At the DFT-r2SCAN level, a neutral aluminum vacancy (VAl) in θ-Al₂Cu (space group I4/mcm, #140) (24 atoms per supercell) shows a mean outward shift of the defect site's first shell of neighbours of -0.018 Å and a largest shift of a host atom of 0.117 Å.

According to DFT-PBEsol, a neutral copper vacancy (VCu) (site 1 of 2) in Cu₂InAlO₄ (space group P2/m, #10) (32 atoms per supercell) has a mean outward shift of the defect site's first shell of neighbours of 0.016 Å and a largest shift of a host atom of 0.236 Å.

According to DFT-PBE, a neutral S vacancy in Li2CuS2 (space group P-4m2) (under -1.5% of biaxial strain in the (001) plane (on the ordered crystal's own axes), 30-atom cell) has a mean outward shift of the defect site's first shell of neighbours of 0.363 Å and a largest shift of a host atom of 0.555 Å.

At the rev-vdW-DF2 level, a neutral Mo-on-Te antisite (site 2 of 3) in WMoSeTe3 (space group P3m1) (24-atom cell) shows a mean outward shift of the defect site's first shell of neighbours of -0.282 Å and a largest shift of a host atom of 0.300 Å.

At the DFT (LDA) level, a neutral vanadium vacancy (Vac(V)) in rutile vanadium dioxide (space group P4₂/mnm, #136) (24 atoms per supercell) shows a mean outward shift of the defect site's first shell of neighbours of 0.099 Å and a largest shift of a host atom of 0.279 Å.

At the DFT-PBE level, a neutral oxygen vacancy (VO) (site 1 of 9) in lanthanum yttrium oxide (space group P1, #1) (30 atoms per supercell) shows a mean outward shift of the defect site's first shell of neighbours of 0.119 Å and a largest shift of a host atom of 0.206 Å.

At the PBE+D3(BJ) level, a neutral molybdenum vacancy (VMo) (site 2 of 2) in TaWMo₂S₈ (space group Pmm2, #25) (24 atoms per supercell) shows a mean outward shift of the defect site's first shell of neighbours of 0.023 Å and a largest shift of a host atom of 0.061 Å.

According to DFT-PBE, a neutral oxygen vacancy (VO) (site 1 of 2) in Ga₃AlO₆ (space group R3, #146) (40 atoms per supercell) has a mean outward shift of the defect site's first shell of neighbours of -0.090 Å and a largest shift of a host atom of 0.350 Å.

At the DFT (LDA) level, a neutral copper vacancy (VCu) in CuCr₂Se₄ (space group Fd3̄m, #227) (28 atoms per supercell) shows a mean outward shift of the defect site's first shell of neighbours of -0.108 Å and a largest shift of a host atom of 0.120 Å.

At the DFT-PBEsol level, a neutral titanium-on-tantalum antisite (TiTa) in TiTaSi₄ (space group Amm2, #38) (30 atoms per supercell) shows a mean outward shift of the defect site's first shell of neighbours of -0.029 Å and a largest shift of a host atom of 0.037 Å.

According to DFT (LDA), a neutral tellurium vacancy (VTe) (3-fold site) in Sb₄S₃Te₃ (space group P1̄, #2) (30 atoms per supercell) has a mean outward shift of the defect site's first shell of neighbours of -0.139 Å and a largest shift of a host atom of 0.449 Å.

According to DFT-PBE, a neutral arsenic vacancy (VAs) (site 2 of 5) in Ga₃Al₃As₅Sb (space group P3m1, #156) (36 atoms per supercell) has a mean outward shift of the defect site's first shell of neighbours of -0.196 Å and a largest shift of a host atom of 0.467 Å.